Formula & Case & Theory & Remark & C 1s core-level binding energy (CLBE, from the surface's pre-adsorption vacuum level, aligned to one measured peak) [eV] \\
\hline
clean surface of InGaZnO$_{4}$ in the amorphous phase & C atom (bonded to O and Co; C-O 1.16 Å, C-Co 1.72 Å) of intact adsorbed dicobalt hexacarbonyl tert-butylacetylene, areal coverage of 0.86 per square nanometer & PBEsol ΔSCF on r2SCAN+rVV10 geometries & its lab check passed, but had no case like this; one small patch, and a learned potential made the glass; less sure, as electrons probably drifted into a level that the hole pulls down & 293.19 \\